When the (001) facet of MoFe2B4 (No. 71) (6.3 Å film) is calculated with r²SCAN, the magnetization M is 0.58 μB/atom.
We ran GGA-PBEsol on the (010) facet of ordered Ge0.75Sn0.25 (No. 11) (6.2 Å film, hydrogen-capped) and found that its CBM depth below vacuum is 3.29 eV.
When the (0001) surface of rhombohedral Sb (R-3m) (18.4 Å film) is calculated with PET-OMat-S (machine-learned potential), the surface formation energy is 0.19 J m-2.
We ran LAK on the (111) surface of cubic Ag2O (Pn-3m) (5.6 Å film) (remark: doubtful: it includes the strain energy of another functional's geometry) and found that its surface formation energy is 0.64 J m-2.
We ran PBE+D3(BJ) on TiW2MoSe4Te3S (No. 6) and found that its density ρ is 8.034 g/cm3, its ⟨dNN⟩ is 2.546 Å, its a-axis lattice constant is 5.861 Å, its lattice parameter b is 3.325 Å, its lattice parameter c is 13.17 Å and its interaxial angle β in the conventional cell is 90.13 °.
When an oxygen dopant on a nitrogen site in willemite-II silicon nitride (6.25% O) is calculated with GGA-PBEsol (remark: doubtful), the M_tot per cell is 0.036 μ_B and the largest atomic spin magnetic moment is 0.002 μ_B.
When a neutral N vacancy in Mg3NF3 (Pm-3m) (28-atom cell) is calculated with GGA-PBEsol (remark: doubtful), the M_tot per cell is 0.500 μ_B and the largest atomic spin magnetic moment is 0.010 μ_B.
When HfSnGe2Si2N8 (Pm) is calculated with GGA-PBE, the atomic volume is 13.3 Å3/atom.
When ordered Cd0.25Hg0.125Zn0.625S (No. 6) is calculated with HSE06@PBE, the theoretical energy gap is 2.38 eV.
We ran PET-OMat-S (machine-learned potential) on the (100) facet of Ni2InSb (No. 31) (5.7 Å film) and found that its surface formation energy is 1.04 J m-2.
We ran rev-vdW-DF2 on a sheet of boron nitride (BN) (No. 42) (2 layers) and found that its average electron effective mass is 0.45 m₀.
We ran MACE-MPA-0 (machine-learned potential) on the (110) facet of TaNbW3 (No. 107) (4.6 Å film) and found that its surface formation energy is 2.83 J m-2.
When an arsenic dopant on a germanium site in Si2CGe (No. 122) (1 in 8) is calculated with r²SCAN, the theoretical maximum bandgap in the neighbourhood of the Fermi energy is 0.488 eV and the theoretical ε(lowest unoccupied) − ε(highest occupied) is 0.000 eV.
We ran GGA-PBE on the (0001) facet of C40 niobium disilicide (11.0 Å film) and found that its E_vac − EF is 4.07 eV. Measurements on NbSi2 (P6222) find a work function of 4.18 eV (298 K).
When a neutral Ti-on-Ca antisite in cubic CaTiO3 (Pm-3m) (40-atom cell, from the pure elements) is calculated with GGA-PBEsol, the energy of formation is 4.62 eV.
When CuAl2-type chromium diantimonide is calculated with LDA (remark: doubtful: it includes the strain energy of another functional's geometry), the formation enthalpy is 0.20 eV per atom.
We ran GGA-PBE on the (10-10) surface of CoZn (P63/mmc) (9.0 Å film) and found that its DOS within ~0.2 eV of EF is 0.907 states/eV per atom, its near-EF spin polarization is -58.29 % and its largest atomic spin magnetic moment is 1.509 μ_B.
When the (010) facet of ordered Cd0.6Zn0.4Se0.8Te0.2 (No. 8) (6.5 Å film) is calculated with GGA-PBE, the ⟨dNN⟩ is 2.545 Å, the vertical distance between the film's topmost and bottommost nuclei is 4.816 Å and the shortest interatomic distance is 2.414 Å.
When the (110) facet of B2 TiCo (10.5 Å film) is calculated with vdW-DF, the E_vac − EF is 3.66 eV.
We ran r²SCAN on a neutral Mo vacancy (site 2 of 3) in ZrMoN2 (P-6) (36-atom cell, from the pure elements) (remark: doubtful: it includes the strain energy of another functional's geometry) and found that its energy of formation is 4.50 eV.
We ran GGA-PBEsol on the (100) facet of CoFe (No. 65) (9.7 Å film) and found that its E_vac − EF is 4.20 eV.
When Zn substituting for Al in AlF3 (Pm-3m) (11.1% Zn) is calculated with PW91 (remark: doubtful: a missing or small moment may come from starting with too little spin, or none), the M_tot per cell is 0.000 μ_B and the largest atomic spin magnetic moment is 0.000 μ_B.
When ZrTa2C3 (Immm) is calculated with SevenNet-l3i5 (machine-learned potential), the formation enthalpy is -0.74 eV per atom.
When ordered Hg0.5Zn0.5Te0.5Se0.5 (No. 156) is calculated with GGA-PBE (remark: doubtful), the C44 is 14.26 GPa, the Hill-averaged Poisson ratio is 0.341, the longitudinal sound speed in the polycrystalline material is 3.021 km s⁻¹, the transverse sound velocity vt of the polycrystalline aggregate is 1.483 km s⁻¹ and the Debye temperature derived from elastic moduli is 159.6 K.